1. 4H-SiC, pair made of a silicon-on-carbon antisite and interstitial oxygen, 4H polytype, charge -1, spin 1/2, on the hexagonal site of C, about Cs symmetry, nucleus: Si with 4 C at 1.88 to 1.89 Å, 4.89 Å from the atom with the most spin: HSE06 (remark: this charge is never the stable one; the isotropic part lacks core polarization) ²⁹Si isotropic hyperfine coupling constant -26.2 MHz, anisotropic ²⁹Si hyperfine constant b (A∥ = a + 2b) -2.21 MHz
2. adsorbed H atom on the Si-terminated (011) surface of PtSi (cell axes b < a < c) carrying 5.1 preadsorbed F per nm², 1.58 nm² cell: rev-vdW-DF2 Bader charge on the adsorbate (net) -0.04 e, ΔWF on adsorption -0.01 eV, highest harmonic vibrational frequency of the adsorbate 1980 cm⁻¹